Simulation summary

1. RuMo3C2N2 (P-3m1): DFT (PBEsol) (remark: without LO-TO splitting) highest optical phonon frequency at Γ 692 cm^-1